Q: What does PBEsol give for substitutional titanium on the yttrium site (Ti_Y) (site 2 of 4) in intermetallic Y6PdNi in Pmc21 (1/24 substitution) (remark: doubtful)?
A: The net μ_spin per cell is 0.160 μ_B and the highest spin moment of any atom is 0.107 μ_B.

Task: estimate the rev-vdW-DF2 result for the (100) facet of Rh3GeBi2 in Cmc21 (17.4 Å thin film).
Answer: computed E_gap 0.0 eV